Computed values

1. C in Fd-3m, interstitial N, neutral, 1 unpaired electron: PBEsol (partly with r2SCAN force constants) + T-matrix and Boltzmann transport (remark: the same calculation in r2SCAN missed its lab check; leaves out scattering by the defect's spin or reorientation; from a small supercell, whose images affect the defect strongly) lattice heat conductivity for 1 × 10¹⁷ defects per cubic centimetre at 300 K 2300 W/m-K, κ_ph (T = 300 K, n_def = 1 × 10¹⁸ cm⁻³) 2220 W/m-K, phononic thermal conductivity at 300 K with 1 × 10¹⁹ defects per cubic centimetre 1720 W/m-K, κ_L at 300 K with 1 × 10²⁰ defects/cm³ 841 W/m-K, κ_L at 300 K with 1 × 10²¹ defects/cm³ 339 W/m-K
2. monoclinic gallium oxide, As substitutional on O, charge -1, on the O site with 3 Ga at 1.84 to 1.94 Å, atom: Ga with 3 O at 1.85 to 1.87 Å and 1 As at 2.25 Å, 2.2 Å from the defect: r2SCAN net Bader charge on Ga in the ground state 1.57 e, change in Ga Bader charge relative to the perfect crystal -0.34 e
3. B2 TlCa, relaxed using the r2SCAN functional: LAK + Boltzmann transport with a constant relaxation time (remark: the same calculation in r2SCAN missed its lab check on Hall coefficients for a constant mean free path) ordinary Hall effect (OHE) coefficient at 295 K (weak field, negative for electrons) 0.320 ×10⁻¹⁰ m³/C
4. dissociation of CNH2* into CNH* and H* on the Si-terminated TiSi(210) surface (lattice parameters b < c < a): RPBE//rev-vdW-DF2 (remark: not checked against measurements) reaction energy with each species adsorbed separately 0.45 eV
5. F occupying the oxygen site in amorphous 1:4:1 In-Ga-Zn oxide, defect charge +1, fluoride anion with Ga–F bonds of 1.88 Å and 1.89 Å: r2SCAN (remark: a learned potential made the glass) maximum harmonic wavenumber ν̃_max of the defect atoms, host held fixed 505 cm⁻¹, Bader partial charge on that fluorine -0.77 e
6. isolated neutral Ni–Nb atom pair, lowest electronic state found, head-on collision, vs. center-of-mass energy: scalar-relativistic ωB97M-V (remark: not checked against measurements) closest-approach distance at 1 eV 1.707 Å, closest-approach distance at 3 eV 1.605 Å, closest-approach distance at 10 eV 1.432 Å, closest-approach distance at 30 eV 1.240 Å, closest-approach distance at 100 eV 1.009 Å, closest-approach distance at 300 eV 0.801 Å
7. aqueous cleavage of the Zn-O bond of Zn(OH)(H2O)2-OSn(OH)3 (a cluster model of an oxide of In, Ga, Zn or Sn, such as IGZO or ITO) by H2O2 (keeping its O-O bond), plus 3 explicit H2O, etchant conc. 1 M, route beginning with attachment of the incoming group to the metal: LC-ωPBE-D3(BJ)/SMD//B3LYP-D4 (remark: this method missed its lab check; the change with temperature is unreliable; the metal has fewer neighbors than in many solids, so may react far more easily than its film; the metal may hold too few waters; ωB97M-V's barriers on metals are below measured ones; forms with a further bridge, which can be much lower, were left out) log10 of the per-bond transition state theory rate in s⁻¹ at 80 °C in 1 M etchant 8.6
8. amorphous Ga-Zn oxide (Ga:Zn = 2:1), Ga atom (neighbours O at 1.82, 1.83, 1.83 and 1.85 Å; nearest metal Zn at 3.03 Å; 4.66 Å from the defect) at an O vacancy holding one H (charge 0; as H on metal; the missing O was bonded to 3 Ga; nearest metals Ga at 1.7 Å, Ga at 1.7 Å, Ga at 2.0 Å, Ga at 3.3 Å and Zn at 3.4 Å): LAK on r2SCAN geometries (remark: a learned potential made the glass; this form is never the stable one in HSE06) site-projected s spin magnetisation (PAW sphere) 0.002 electrons, atomic p spin population (PAW sphere) 0.002 electrons, n_d↑ − n_d↓ in the atom's PAW sphere 0.001 electrons